Calculated properties

| Formula | System | Functional | Result |
|---|---|---|---|
| hydroxylated α-cristobalite SiO₂(101) (single silanols, 4.9 OH/nm²) | band of the O-H stretch of weakly hydrogen-bonded OH bonded to Si (one mode per cell) at the reacting site before the step O-SiMe3* + GaMe3 → O-GaMe2* + SiMe4 (earlier: SiMe3(NMe2) binds at O-H and loses NMe2 as HNMe2), lateral cell size 1.6 nm² | DFT (PBEsol) | bond length averaged over the stretching bonds 0.978 Å |
| otherwise hydrogen-terminated Si(110) surface | band of the Ge-H stretch of GeH bonded to Ge and two Si (one mode per cell) at the reacting site before the step CH3* + H* → CH4(g) (at two bonded surface atoms (Ge-CH3 and Ge-H)), lateral cell size 1.3 nm² | r2SCAN+rVV10 | bond length averaged over the stretching bonds 1.542 Å; Cartesian interatomic force constant along the bond 14.7 eV/Å² |